First-principles data

| Crystal | Space group | Theory | Density of electronic states g(E) within roughly 0.4 eV on either side of the Fermi level [states/eV per atom] |
|---|---|---|---|
| trigonal Sn2Cu4Sc3 | #157 | HSEsol | 0.443 |